We ran DFT (LDA) on anatase TiO2 with 2 Lu for Ti and 1 O vacancy in 8 formula units (lowest arrangement found, stress-free, space group P1, the ideal anatase cell's axes a ≤ b, single domain at 0 K and fixed strain) (remark: the same calculation in r2SCAN+rVV10 missed its lab check; the anatase cell is probably only metastable; the anatase cell is partly reconstructed) and found that its effective dielectric constant along the b axis over a ±1 MV/cm field range is 20.7, its induced polarization ΔP_b at 1 MV/cm (E ∥ b, polarity with the weaker response) is 1.74 μC/cm², its stored energy density at 1 MV/cm along the b axis for the stiffer field polarity is 0.86 J/cm³, its induced polarization along b at 1 MV/cm for the field polarity with the larger response is 1.76 μC/cm² and its energy stored per unit volume in a 1 MV/cm field along the softer of the ±b directions is 0.88 J/cm³.

When a top In atom (originally bonded to 5 O) carrying 1 HCOO (the surface has 1 H on its O atoms) on clean bixbyite In2O3(111) (A = 1.78 nm² per surface cell) is calculated with r2SCAN+rVV10 (remark: a state may be metastable), the In Bader charge is 1.99 e, the total Bader charge on the ligands is -0.74 e, the displacement of the In atom away from the surface is 0.12 Å, the minimum bond length of the In atom to the surface is 2.10 Å and the number of bonds still linking the In atom to the surface is 5.

We ran DD-PBE0 on interstitial O in amorphous InGaZnO4 of low density (5.24 g/cm³) (at a site where it rests at charge 0 as a peroxide ion, with O bonded to Ga at 1.89 Å, Zn at 2.11 Å, and O bonded to Ga at 1.93 Å, Zn at 2.18 Å) (remark: a learned potential made the glass; not checked against measurements, and a related check on crystals missed; a single hole may be bound too weakly; one site in one model; a lower form of another sort isn't counted) and found that its effective electron correlation energy (U) is -1.72 eV.

We ran r2SCAN + T-matrix and Boltzmann transport on F substituting for O in wurtzite zinc(II) oxide (No. 186) (direction-averaged, q = +1, n_def = 1e20 cm⁻³, carrier-phonon scattering not included) (remark: this method missed its lab check on dopants that give free carriers; the defect's scattering is probably a little low) and found that its lattice contribution to the thermal conductivity at 200 K is 63.8 W m-1 K-1, its lattice contribution to the thermal conductivity at 400 K is 28.9 W m-1 K-1 and its lattice contribution to the thermal conductivity at 600 K is 18.1 W m-1 K-1.

When the aqueous equilibrium [MoO3(OH)]⁻ + C4H6O6 ⇌ [MoO2(C4H4O6)(OH)(H2O)]⁻ (ligand, in any protonation state: L-tartrate) is calculated with ωB97M-V/SMD//B3LYP-D4 with 12 explicit outer waters (remark: not checked against measurements, and ωB97M-V/SMD's mean absolute error on binding constants is 1.8 log units), the log_10 K (25 °C) is 2.7 and the ΔG° of reaction at 25 °C is -15.5 kJ/mol.

When Gd,Ta-codoped polar orthorhombic Hf0.5Zr0.5O2 (Pca2₁) with 12.5% Gd and 12.5% Ta on the cation sites (at zero stress, single quasirandom Hf12Zr12Gd4Ta4O64 supercell without domain walls, tensor axes: 1 long axis, 3 along P (P = 0 in fluorite)) is calculated with hybrid DFT (HSE06) (remark: not checked against measurements), the elastic constant C11 is 284 GPa, the elastic constant C22 is 380 GPa, the elastic constant C33 is 368 GPa, the elastic constant C23 is 121 GPa, the elastic constant C13 is 78 GPa and the elastic constant C12 is 110 GPa.

When the AlH(CH3)2F* + RhF5* → Al(CH3)2F* + RhHF5* step on the (110) surface of RhAl with mixed Al/Rh termination is calculated with harmonic transition-state theory on r2SCAN+rVV10//rev-vdW-DF2 (remark: the same calculation in rev-vdW-DF2 missed its lab check on barriers; a pose with a barely broken bond is lower; only an estimate, as no saddle converged; further bonds break past the saddle), the log10 of the forward reaction rate per site in s⁻¹ at unit coverages and 200 °C is -7.1, the log10 of the forward reaction rate per site in s⁻¹ at unit coverages and 300 °C is -4.0 and the log10 of the forward reaction rate per site in s⁻¹ at unit coverages and 400 °C is -1.8.

When the twinned slab bounded by two (111) twin boundaries three interplanar spacings apart in aluminum antimonide (No. 216) (both boundaries taken together, periodic images 54 Å apart) is calculated with DFT (r2SCAN) (remark: not checked against measurements), the calculated BGN is 0.021 eV, the VBM shift relative to the perfect crystal is 0.020 eV and the ΔE_c relative to the perfect crystal (positive = higher in energy) is -0.001 eV.

When the reaction SiCl2(g) + H* → SiHCl2* (insertion in a surface bond) at a surface Si atom on H-covered Si(001)-2×1, with one Ge atom just under the site (2.36 nm² cell) is calculated with r2SCAN+rVV10, the Si-Si internuclear distance across the new bond in the optimized product structure is 2.33 Å and the bond distance of the new Si-H bond in the product state is 1.48 Å.

When the cleavage of one H atom from adsorbed CH2NH to form CHNH* and H* on the Sc/Si termination of ScSi(010) (axes chosen so that c < a < b) is calculated with RPBE//rev-vdW-DF2 (remark: not checked against measurements), the ΔE_r (each adsorbed species calculated separately) is 0.19 eV.

When P on Rh's site in Rh (Fm-3m) is calculated with r2SCAN + defect scattering theory, the dilute-limit defect resistivity per at.% is 3.74 μΩ cm per at.%.

When a Ga atom (bonded to 4 O at 1.83 to 1.95 Å) in amorphous In-Ga-Zn oxide (In:Ga:Zn = 1:1:2) (defect-free, quenched sample 3) is calculated with r2SCAN with semicore states (remark: such values missed their lab check; a learned potential made the glass), the quadrupole interaction constant C_Q of the ⁷¹Ga nucleus is -29.6 MHz.

When the dissociation of an isolated AsClBr2 molecule into AsBr2 and Cl⁻ upon capture of a free electron is calculated with B2GP-PLYP-D3(BJ)//ωB97X-D3(BJ) (remark: not checked against measurements), the reaction threshold energy from thermochemistry at 0 K is -0.46 eV.

When C on Si's site in α-quartz SiO2 (P3221) (in its lowest form at each charge) is calculated with hybrid DFT (HSE06) (remark: not checked against measurements), the ΔV_rel (q = +1, E_F = E_V) is -16.4 Å³ and the ΔV_rel (q = +1, E_F = E_C) is 0.5 Å³.

We ran RPBE-D3//r2SCAN+rVV10 on AlMe2Cl adsorbed on bare anatase TiO2(001) (undissociated, 0.78 molecules/nm²) (remark: not checked against measurements; the real surface's reconstruction is left out; counts from the monomer, though the vapour can be largely dimers; at best metastable, as a reacted form is lower in r2SCAN+rVV10) and found that its electronic adsorption energy ΔE_ads, exothermic negative is -2.31 eV.

When a pair of neutral Ca and Hg atoms in vacuum (lowest-energy electronic solution found, vs. two non-interacting atoms) is calculated with scalar-relativistic MP2 (remark: not checked against measurements), the E_int at R = 1.1 Å is 114.2 eV, the E_int at R = 1.2 Å is 76.94 eV, the E_int at R = 1.3 Å is 52.68 eV, the E_int at R = 1.4 Å is 36.67 eV, the E_int at R = 1.5 Å is 26.01 eV and the E_int at R = 1.6 Å is 18.84 eV.

We ran CCSD(T)//ωB97X-D3(BJ) on the gas-phase dissociative electron attachment e⁻ + TiBr3 → TiBr2⁻ + Br (remark: not checked against measurements; a ground state's spin is unsure) and found that its reaction threshold energy from thermochemistry at 0 K is 2.51 eV.

When the reaction MoCl5 → MoCl4* + Cl* at a full inhibitor layer of butylsilane (bound by SiH3(nBu) + H* → SiC4H11* + H2; 2.7 per nm²) on amorphous Al2O3 film surface with an areal OH density of 7.2/nm² (1.11 nm² supercell, gas pressure 10 Pa) is calculated with transition-state theory on optB88-vdW//r2SCAN+rVV10 (remark: not checked against measurements; an unconfirmed saddle; one patch of a glass that a learned potential made; the product can fall back, so it assumes a further step that takes 1 s; the slab has a lower form; with estimated vibrations), the log10 of net reaction events per site per second at 250 °C, disregarding competing reactions is -7.4, the log10 of net reaction events per site per second at 400 °C, disregarding competing reactions is -8.9 and the log10 of net reaction events per site per second at 550 °C, disregarding competing reactions is -9.7.

We ran r2SCAN with HSE06 band edges on Si on O's site in HfO2 (Pca21) (on the 4a site with 3 Hf + 1 O neighbours at a mean 2.21 Å, with the pure elements as reservoirs) (remark: an unsure finite-size correction; not checked against measurements) and found that its formation energy with the Fermi level at midgap is 7.80 eV and its favored charge state for the Fermi level at the gap center is 6 e.

When an O vacancy near the interface of Al2O3 on Al0.25Ga0.75N(0001) (0.8 Å into the amorphous Al2O3 from interface 1, the Ga face, (0001), of Al0.25Ga0.75N against Al2O3, total charge 0, reaction: the O vacancy + H2 → 2 H on its cations) is calculated with HISS (remark: one path at one site in one model; an end point may not be fully relaxed; more than one step, with one saddle converged; not checked against measurements), the forward reaction barrier is 0.74 eV.

We ran PBEsol ΔSCF on r2SCAN+rVV10 geometries on a Si atom (in C3H9Si; bonded to 3 C, and to N of the surface) of the adsorbed product of the step N-H* + SiMe3(NMe2) → N-SiMe3* + HNMe2 on amorphous Si3N4 with NH2 and NH surface densities of 4.3 and 4.3 nm⁻², respectively (adsorbed at a surface density of 0.86 × 10¹⁴ per cm²) (remark: not checked against measurements; one small patch, and a learned potential made the glass; the surface is metastable, as it has a lower form; the product may have lower forms) and found that its binding-energy shift ΔE_B of the Si 2p3/2 level from that of Si bound to N and 3 C in gaseous (CH3)3SiN(CH3)2 is -1.40 eV.

We ran rev-vdW-DF2 on the reaction Ru(EtCp)* + H* → Ru* + EtCpH* on Al-terminated RuAl(100) (EtCpH: 1-ethylcyclopentadiene) (remark: the saddle is only one stage's, and another may be higher; a much lower path may exist; DFT didn't follow the whole path) and found that its breaking Ru-C bond distance at the TS is 3.09 Å, its length of the forming C-H bond in the transition state is 1.65 Å, its absolute value of the transition-state imaginary frequency, frozen slab is 889 cm-1, its net Bader charge of the adsorbate at the transition state is -2.78 e and its ZPE(TS) − ZPE(reactant state) is -0.14 eV.

We ran ωB97M-V/C-PCM//B3LYP-D4 with no outer waters and a literature proton hydration energy on the aqueous half-reaction [Cu(C3H3NS)(H2O)5]²⁺ + e⁻ ⇌ [Cu(C3H3NS)(H2O)3]⁺ + 2 H2O (ligand, in any protonation state: thiazole) (remark: the same calculation in ωB97M-V/SMD missed its lab check) and found that its standard-state reduction potential referenced to SHE is 0.85 V.

When a free-standing (01-11) film of 6 cation layers cut from hexagonal (P-3m1) La2O3 (3.9 × 3.9 × 6.1 Å cell setting, 2×1 lateral supercell, uptake of 3 HCl per 55 Å² of each surface) is calculated with r2SCAN on r2SCAN+rVV10 geometries (remark: not checked against measurements), the surface energy per unit area (mean of both faces, relative to the crystal and free HCl at 0 K) is -0.86 J/m^2, the energy relative to the bulk hexagonal (P-3m1) phase and free HCl at 0 K is -245.4 meV per cation and the average adsorption energy E_ads per HCl molecule, referenced to the clean slab (negative if favourable) is -1.837 eV.